DFT results

crystal  space group  theory  result
Sn3K6As5  Pmmn, No. 59  r2SCAN+rVV10  ΔEf -0.57 eV per atom
MnCeCsO3  Cmcm, No. 63  r2SCAN+U  Cs 5p electron count per atom (filled states) 5.9; normalized first moment of the occupied Cs 5p projected density of states about the VBM -10.32 eV; Ce 5d electron count per atom (filled states) 1.3; normalized first moment of the occupied Ce 5d projected density of states about the VBM -4.73 eV; Ce 4f electron count per atom (filled states) 1.2; normalized first moment of the occupied Ce 4f projected density of states about the VBM -0.41 eV
Pd2P2O7  C2/m, No. 12  r²SCAN  Eg (r2SCAN, no SOC) 1.04 eV
NpAg2Rb3Br9  P-3m1, No. 164  r2SCAN+U  principal component of the electric field gradient at the silver site 1.91 ×10²¹ V/m²; asymmetry parameter of the electric field gradient at Ag 0.04
KGe2Cl6  C2/m, No. 12  r2SCAN+rVV10  orbital-resolved DOS at EF for Ge 4s (eV⁻¹ per Ge atom) 0.16; orbital-resolved DOS at EF for Ge 4p (eV⁻¹ per Ge atom) 0.076; orbital-resolved DOS at EF for Cl 3p (eV⁻¹ per Cl atom) 0.077
AlPt4Y  Cmmm, No. 65  r²SCAN  unscreened Drude plasma frequency ħω_p 4.76 eV; lowest of the three principal unscreened plasma energies 4.20 eV; −Re(ε)/Im(ε) at a wavelength of 633 nm 0.26; absorptance averaged over the solar spectrum in the opaque limit 36 %; daylight transmittance of a 10 nm film 24 %; width of the hyperbolic region 0.00 eV
ThPd2Ge2  I4/mmm  r²SCAN  real part of the dielectric function at 633 nm 2.1; imaginary part of the dielectric function at 633 nm 17
AuCaSi2  P2_1/m, No. 11  r²SCAN  unscreened Drude plasma frequency ħω_p 3.57 eV; lowest of the three principal unscreened plasma energies 2.06 eV; lowest plasmon frequency 13.92 eV; absorptance averaged over the solar spectrum in the opaque limit 51 %; daylight transmittance of a 10 nm film 21 %; width of the hyperbolic region 0.47 eV
Sc4CON2  I4/mmm, No. 139  r²SCAN  absorptance averaged over the solar spectrum in the opaque limit 68 %; daylight transmittance of a 10 nm film 50 %; width of the hyperbolic region 0.00 eV; mean imaginary part of the interband dielectric function from 800 to 2500 nm 6.1
Sc6CrGa2  P-62m  r²SCAN  modulus of the gallium nuclear quadrupole coupling e²Qq/h 46.3 MHz; highest Ga NQR frequency 23.2 MHz
Ag2GeP2  I-42d, No. 122  r²SCAN  rigidity modulus 36.6 GPa; modulus of elasticity in tension 96.0 GPa; Poisson's ratio 0.31; crystal density 6.05 g/cm3; hydrostatic bulk modulus 85.3 GPa; A^U 0.35
NiZr2As  Amm2, No. 38  r²SCAN  ε2 at 3 eV excluding the intraband (Drude) term 12; ε2 at 5 eV excluding the intraband (Drude) term 12
V2AlLaO8  P-3m1, No. 164  r²SCAN  me* (∥ ab) 5.3 m_0; electron mass parallel to the c-axis 11 m_0
YSeF  R-3m, No. 166  r²SCAN  energy above hull (E_hull) 35 meV/atom; cohesive energy of the solid 5.69 eV per atom; crystal density 4.88 g/cm3
Au9CuMg2  P4/mmm, No. 123  r²SCAN  ε2 at 0.5 eV excluding the intraband (Drude) term 93; ε2 at 0.75 eV excluding the intraband (Drude) term 31; ε2 at 1 eV excluding the intraband (Drude) term 13; ε2 at 1.25 eV excluding the intraband (Drude) term 7.3; ε2 at 1.5 eV excluding the intraband (Drude) term 4.8; ε2 at 2 eV excluding the intraband (Drude) term 3.4
In4Au3Sr8N5  Immm, No. 71  r²SCAN  ΔEf -0.64 eV per atom
V2AgF11  I4/mcm, No. 140  r²SCAN  energy above hull (E_hull) 28 meV/atom; cohesive energy of the solid 4.25 eV per atom; crystal density 3.54 g/cm3
ScCuCsCl5  C2/c, No. 15  r2SCAN+rVV10  effective mass of electrons at an angle of 4° to the crystallographic c axis 0.88 m_0; electron mass parallel to the b-axis 4.5 m_0; me* (4° from a*) 5.4 m_0
Li3AgAt4  I-42m  r2SCAN+SOC  valence-band spin splitting Δv 0.00 meV; SOC-induced conduction-band spin splitting 0.00 meV; k-linear conduction-band spin-splitting coefficient 0.09 eV Å
VZn2IO7  Pc, No. 7  r²SCAN  elastic tensor component C44 33.0 GPa; elastic tensor component C55 32.9 GPa; elastic tensor component C66 36.2 GPa; elastic tensor component C15 17.4 GPa; elastic tensor component C25 0.9 GPa; elastic tensor component C35 3.3 GPa
UTl2RbBr6  R3, No. 146  r2SCAN+U  local magnetic moment on U 2.79 Bohr magnetons
K2LiS3C3N3  Pna2_1, No. 33  r²SCAN  c-axis hole effective mass 1.6 m_0; hole eff. mass (b direction) 8.9 m_0; hole effective mass along [100] 10 m_0
Au2AgPdCa4  R-3m, No. 166  r²SCAN  elastic tensor component C11 80.3 GPa; elastic tensor component C12 38.3 GPa; elastic tensor component C13 35.5 GPa; elastic tensor component C33 87.0 GPa; elastic tensor component C44 19.8 GPa; elastic tensor component C14 -2.2 GPa
MgPt6Ge  P4/mmm  r²SCAN  principal component of the electric field gradient at the magnesium site 0.07 ×10²¹ V/m²; asymmetry parameter of the electric field gradient at Mg 0.00; modulus of the magnesium nuclear quadrupole coupling e²Qq/h 0.322 MHz; highest Mg NQR frequency 0.097 MHz; principal component of the electric field gradient at the germanium site 0.34 ×10²¹ V/m²; asymmetry parameter of the electric field gradient at Ge 0.00